Calculated properties

r2SCAN+rVV10 run on unsupported 8-cation-layer (101) slab cleaved from ferroelectric o-Hf0.5Zr0.5O2 (Pca21), P ∥ c, alternating Hf/Zr planes, 2 H2O(ads) per face and 1 H⁺ moved (P+ face → P− face) per 37 Å² (remark: not checked against measurements) finished: eff. coordination no., cation layer 7 from the positive-polarization side = 6.9, eff. coordination no., cation layer 8 from the positive-polarization side = 6.3
r2SCAN+rVV10 run on a free-standing (111) film of 8 cation layers cut from polar orthorhombic (Pca21) ZrO2, polar axis c, with 1 × (OH⁻ added on the positive face and H⁺ added on the negative face) per 46 Å² cell (remark: not checked against measurements) finished: eff. coordination no., cation layer 7 from the positive-polarization side = 6.7, eff. coordination no., cation layer 8 from the positive-polarization side = 5.8